At the r2SCAN+rVV10 level, an α-In2Se3-type monolayer of Ga2Se3 (at +2% biaxial strain, uniform polarization reversal at fixed lattice, starting with the fourfold metal below and sixfold above, s is the path length over all atoms) (remark: not checked against measurements) shows a height of the middle anion above the metals' mean at s = 2.04 Å of 0.05 Å and a height of the middle anion above the metals' mean at s = 2.33 Å of 0.00 Å.